We ran DFT-HSE06 on a magnesium–calcium defect pair (MgGa–CaGa) in hexagonal GaN (charge -1, spin 1/2, about Cs symmetry, nucleus: Mg with 4 N at 2.01 to 2.09 Å, part of the defect, 2.09 Å from the atom with the most spin) and found that its ²⁵Mg quadrupolar coupling constant C_Q is 10.8 MHz, its asymmetry parameter η is 0.14, its local spin population from Voronoi analysis is 0.000 electrons, its s-orbital spin population in the atom's PAW sphere is -0.001 electrons, its p-orbital spin population in the atom's PAW sphere is -0.001 electrons and its integrated d spin density inside the atomic PAW sphere is 0.001 electrons.

When Mg on B's site next to O on N's site in h-BN in P63/mmc (at the measured lattice, charge -1, spin 1/2, about Cs symmetry, nucleus: Mg with 3 N at 1.92 to 2.29 Å and 1 O at 2.01 Å, part of the defect, 2.39 Å from the atom with the most spin) is calculated with r2SCAN on HSE06 geometries, the ²⁵Mg quadrupolar coupling constant C_Q is 15.8 MHz and the local spin population from Voronoi analysis is 0.161 electrons.